{"compound": "monoclinic Sr₂WO₅", "space_group": "C2/c, monoclinic", "system": "+2.4% biaxial strain in the (001) plane", "method": "DFT-LDA", "strain energy [meV atom⁻¹]": 9.834, "average of the two in-plane principal stresses (tension taken as positive) [GPa]": 2.739}
{"compound": "alpha-tin monosulfide", "space_group": "Pnma, orthorhombic", "system": "+1.5% biaxial strain in the (001) plane", "method": "MACE-MPA-0 (machine-learned potential)", "strain energy [meV atom⁻¹]": 0.904, "average of the two in-plane principal stresses (tension taken as positive) [GPa]": 0.368}
{"compound": "Cs2Y2S3Te", "space_group": "P3m1", "system": "-3% biaxial strain in the (0001) plane", "method": "MACE-MPA-0 (machine-learned potential)", "strain energy [meV atom⁻¹]": 13.95, "average of the two in-plane principal stresses (tension taken as positive) [GPa]": -2.436}
{"compound": "wolframite-type InVO4", "space_group": "P2/c", "system": "+3% biaxial strain in the (001) plane, other dimensions held", "method": "r2SCAN+rVV10", "strain energy [meV atom⁻¹]": 22.96, "average of the two in-plane principal stresses (tension taken as positive) [GPa]": 10.30}